Calculated properties

- Hf2ZrRh [P4/mmm]: DFT-r2SCAN (remark: without LO-TO splitting) highest-frequency Γ mode without LO–TO splitting 185 cm⁻¹
- rock salt AlN, [111] axis strained uniaxially by -0.8%: PET-OMAD-S (machine-learned potential) E_strained − E_unstrained 1.090 meV/atom, uniaxial stress σ (positive in tension) -5.217 GPa
- ordered PbGe0.5Si4.5 [P3m1]: PET-MAD-S 1.6 (machine-learned potential) minimum optical phonon frequency ω_min at the Γ point (imaginary modes negative) 27.77 cm⁻¹
- Rh2In3 [P-3m1], at 4 GPa: DFT-PBEsol minimum optical phonon frequency ω_min at the Γ point (imaginary modes negative) 109.6 cm⁻¹
- K5AuSb2 [R-3m]: DFT-r2SCAN CBM effective mass 0.23 m_e
- MgAg2SnS4 [P-42m]: DFT-r2SCAN (remark: doubtful: two programs disagree under PBEsol) c-axis component of the lattice thermal conductivity tensor at 300 K 0.909 W/(m K), κl,avg (300 K, no isotope scattering) 1.253 W/(m K)
- Cu4SnPbTe6 [Cm]: DFT-r2SCAN heat of formation -0.16 eV/atom
- KLaTi2O6 [C2/m], [010] axis strained uniaxially by +1%: DFT-r2SCAN unit-cell edge length a 11.37 Å, unit cell dimension b 5.467 Å, c-axis length 5.890 Å, density ρ 3.612 g/cc, mean distance to the closest neighbouring atom 1.983 Å, shortest Ti–neighbor distance in the first coordination shell 1.740 Å